According to HSE06 hybrid DFT, MgZnSeS (Pna2₁) has a ΔH_mix relative to MgZnS₂ (Pna21) and MgZnSe₂ (Pna21) of 1.002 meV atom⁻¹.